Computed values

tetragonal ZrO2 (P42/nmc) whose cation sites are 6.25% Y and 3.12% Ge and whose O sites are 1.56% vacant for charge compensation, stress-free, one quasi-random Zr29Y2GeO63 cell | r²SCAN+rVV10 (remark: not checked against measurements) | smallest of the three pseudocubic lattice parameters 5.101 Å | intermediate pseudocubic lattice parameter 5.101 Å | longest pseudocubic lattice parameter 5.167 Å
monoclinic (P21/c) HfO2 with Si on 12.5% of the cation sites, with the dopants filling adjacent cation planes in turn, normal to the polar phase's b axis, stress-free, Hf28Si4O64 cell | r²SCAN (remark: not checked against measurements; the monoclinic phase is strongly distorted) | smallest of the three pseudocubic lattice parameters 5.010 Å | intermediate pseudocubic lattice parameter 5.080 Å | longest pseudocubic lattice parameter 5.350 Å